With r2SCAN+U, we obtain for Cd<sub>2</sub>FePuO<sub>6</sub> (No. 148) an electrons per atom (filled shells, Pu 5f) of 4.6, a band centre from the valence band top (filled shells, Pu 5f) of -1.84 eV, an electrons per atom (filled shells, O 2p) of 5.0 and a band centre from the valence band top (filled shells, O 2p) of -2.55 eV.
Calculations on W<sub>3</sub>O<sub>8</sub> (No. 55) with r2SCAN+U yield an electrons per atom (filled shells, W 5d) of 3.2, a band centre from the Fermi level (filled shells, W 5d) of -6.15 eV, an electrons per atom (filled shells, O 2p) of 4.8 and a band centre from the Fermi level (filled shells, O 2p) of -5.41 eV.
With r2SCAN, we obtain for SmCo12B6 (R-3m, rhombohedral) an electrons per atom (filled shells, Sm 5d) of 2.1, a band centre from the Fermi level (filled shells, Sm 5d) of -2.98 eV, an electrons per atom (filled shells, Co 3d) of 7.8, a band centre from the Fermi level (filled shells, Co 3d) of -2.31 eV, an electrons per atom (filled shells, B 2p) of 2.7 and a band centre from the Fermi level (filled shells, B 2p) of -4.38 eV.
Calculations on Mn<sub>2</sub>Rh<sub>3</sub>Ga (No. 65) with r2SCAN yield an electrons per atom (filled shells, Ga 4p) of 2.3 and a band centre from the Fermi level (filled shells, Ga 4p) of -3.86 eV.
With r2SCAN, we obtain for CsCdPdF<sub>5</sub> (No. 74) an electrons per atom (filled shells, F 2p) of 5.7 and a band centre from the valence band top (filled shells, F 2p) of -4.55 eV.
Calculations on C<sub>16</sub>H<sub>18</sub>O<sub>2</sub>S (No. 4) with r2SCAN+rVV10 yield an electrons per atom (filled shells, S 3p) of 4.1 and a band centre from the valence band top (filled shells, S 3p) of -2.19 eV.
With r2SCAN+rVV10, we obtain for LaY2Te3 (Immm) an electrons per atom (filled shells, La 5d) of 2.3, an electrons per atom (filled shells, La 4f) of 0.2, a band centre from the Fermi level (filled shells, La 4f) of -2.00 eV, an electrons per atom (filled shells, Y 4d) of 2.2, an electrons per atom (filled shells, Te 5s) of 1.6 and a band centre from the Fermi level (filled shells, Te 5s) of -12.69 eV.
Calculations on Li<sub>2</sub>CaNiF<sub>6</sub> (No. 146) with r2SCAN+U yield an electrons per atom (filled shells, Ni 3d) of 8.1, a band centre from the valence band top (filled shells, Ni 3d) of -1.35 eV, an electrons per atom (filled shells, F 2p) of 5.8 and a band centre from the valence band top (filled shells, F 2p) of -2.52 eV.
Calculations on Sr<sub>12</sub>Zn<sub>5</sub>In (No. 71) with r2SCAN yield an electrons per atom (filled shells, Zn 3d) of 10, a band centre from the Fermi level (filled shells, Zn 3d) of -7.21 eV, an electrons per atom (filled shells, In 5s) of 1.7, a band centre from the Fermi level (filled shells, In 5s) of -4.80 eV, an electrons per atom (filled shells, In 5p) of 3.8 and a band centre from the Fermi level (filled shells, In 5p) of -0.77 eV.
Calculations on Rb<sub>2</sub>K<sub>2</sub>ZnBi<sub>2</sub> (No. 166) with r2SCAN+rVV10 yield an electrons per atom (filled shells, Bi 6s) of 1.8, a band centre from the valence band top (filled shells, Bi 6s) of -9.66 eV, an electrons per atom (filled shells, Bi 6p) of 4.6 and a band centre from the valence band top (filled shells, Bi 6p) of -0.73 eV.
With r2SCAN, we obtain for MgPdAgGe (No. 216) an electrons per atom (filled shells, Pd 4d) of 9.5, a band centre from the Fermi level (filled shells, Pd 4d) of -3.21 eV, an electrons per atom (filled shells, Ag 4d) of 9.8, a band centre from the Fermi level (filled shells, Ag 4d) of -5.69 eV, an electrons per atom (filled shells, Ge 4s) of 1.7 and a band centre from the Fermi level (filled shells, Ge 4s) of -8.69 eV.
With r2SCAN, we obtain for NdMnGeH (No. 129) an electrons per atom (filled shells, Ge 4p) of 3.4, a band centre from the Fermi level (filled shells, Ge 4p) of -2.77 eV, an electrons per atom (filled shells, H 1s) of 1.1 and a band centre from the Fermi level (filled shells, H 1s) of -4.91 eV.
With r2SCAN, we obtain for La<sub>2</sub>Rh<sub>3</sub>InAs<sub>4</sub> (No. 115) an electrons per atom (filled shells, In 5s) of 1.0, a band centre from the Fermi level (filled shells, In 5s) of -6.83 eV, an electrons per atom (filled shells, In 5p) of 1.9, an electrons per atom (filled shells, As 4s) of 1.5, a band centre from the Fermi level (filled shells, As 4s) of -11.84 eV and an electrons per atom (filled shells, As 4p) of 3.4.
With r2SCAN+rVV10, we obtain for C<sub>2</sub>H<sub>3</sub>ClCuN (No. 62) an electrons per atom (filled shells, H 1s) of 0.6, a band centre from the valence band top (filled shells, H 1s) of -6.96 eV, an electrons per atom (filled shells, Cl 3p) of 5.6 and a band centre from the valence band top (filled shells, Cl 3p) of -3.98 eV.
Calculations on SrCa<sub>3</sub>Pt<sub>2</sub> (No. 26) with r2SCAN yield an electrons per atom (filled shells, Pt 5d) of 9.5 and a band centre from the Fermi level (filled shells, Pt 5d) of -2.98 eV.
With r2SCAN, we obtain for Zr(SeO<sub>3</sub>)<sub>2</sub> (No. 14) an electrons per atom (filled shells, Zr 4d) of 1.8, a band centre from the valence band top (filled shells, Zr 4d) of -3.48 eV, an electrons per atom (filled shells, Se 4p) of 2.0, a band centre from the valence band top (filled shells, Se 4p) of -4.64 eV, an electrons per atom (filled shells, O 2p) of 4.9 and a band centre from the valence band top (filled shells, O 2p) of -2.42 eV.
Calculations on C<sub>10</sub>H<sub>8</sub>N<sub>6</sub> (No. 14) with r2SCAN+rVV10 yield an electrons per atom (filled shells, C 2p) of 2.6, a band centre from the valence band top (filled shells, C 2p) of -5.99 eV, an electrons per atom (filled shells, H 1s) of 0.7, a band centre from the valence band top (filled shells, H 1s) of -6.87 eV, an electrons per atom (filled shells, N 2p) of 3.4 and a band centre from the valence band top (filled shells, N 2p) of -4.56 eV.
Calculations on ScPd<sub>3</sub>Au<sub>3</sub> (No. 148) with r2SCAN yield an electrons per atom (filled shells, Sc 3d) of 1.7, a band centre from the Fermi level (filled shells, Sc 3d) of -2.98 eV, an electrons per atom (filled shells, Pd 4d) of 9.4, a band centre from the Fermi level (filled shells, Pd 4d) of -2.64 eV, an electrons per atom (filled shells, Au 5d) of 9.7 and a band centre from the Fermi level (filled shells, Au 5d) of -4.54 eV.
With r2SCAN, we obtain for Fe<sub>6</sub>GeB<sub>2</sub> (No. 71) an electrons per atom (filled shells, Fe 3d) of 6.8, a band centre from the Fermi level (filled shells, Fe 3d) of -2.95 eV, an electrons per atom (filled shells, Ge 4s) of 1.4, a band centre from the Fermi level (filled shells, Ge 4s) of -10.27 eV, an electrons per atom (filled shells, Ge 4p) of 3.2 and a band centre from the Fermi level (filled shells, Ge 4p) of -4.85 eV.
Calculations on Y<sub>2</sub>NiAg (No. 11) with r2SCAN yield an electrons per atom (filled shells, Y 4d) of 2.1, a band centre from the Fermi level (filled shells, Y 4d) of -1.80 eV, an electrons per atom (filled shells, Ni 3d) of 8.9, a band centre from the Fermi level (filled shells, Ni 3d) of -1.69 eV, an electrons per atom (filled shells, Ag 4d) of 9.7 and a band centre from the Fermi level (filled shells, Ag 4d) of -5.64 eV.
With r2SCAN, we obtain for SrNi<sub>2</sub>Zn (No. 160) an electrons per atom (filled shells, Ni 3d) of 9.0, a band centre from the Fermi level (filled shells, Ni 3d) of -1.63 eV, an electrons per atom (filled shells, Zn 3d) of 10 and a band centre from the Fermi level (filled shells, Zn 3d) of -7.42 eV.
Calculations on Eu3Ga2 (C2/c) with r2SCAN yield an electrons per atom (filled shells, Eu 5d) of 1.5, a band centre from the Fermi level (filled shells, Eu 5d) of -1.70 eV, an electrons per atom (filled shells, Eu 4f) of 6.8, a band centre from the Fermi level (filled shells, Eu 4f) of -0.46 eV, an electrons per atom (filled shells, Ga 4s) of 1.1 and a band centre from the Fermi level (filled shells, Ga 4s) of -5.91 eV.
Calculations on Y2Pt4InGe3 (P-4m2) with r2SCAN yield an electrons per atom (filled shells, Y 4d) of 2.0, a band centre from the Fermi level (filled shells, Y 4d) of -2.79 eV, an electrons per atom (filled shells, Pt 5d) of 9.0, a band centre from the Fermi level (filled shells, Pt 5d) of -3.93 eV, an electrons per atom (filled shells, In 5s) of 1.1 and a band centre from the Fermi level (filled shells, In 5s) of -6.49 eV.
Calculations on TlSrInF<sub>6</sub> (No. 74) with r2SCAN yield an electrons per atom (filled shells, In 5p) of 0.5, a band centre from the valence band top (filled shells, In 5p) of -3.32 eV, an electrons per atom (filled shells, F 2p) of 5.7 and a band centre from the valence band top (filled shells, F 2p) of -2.07 eV.